DFT results

Formula  Space group  Theory  Mean spins with what they induce (Mn) [μB]  Mean spins with what they induce (Cr) [μB]
Mn2CrSbO6  P2_1/c  r2SCAN+U  5  3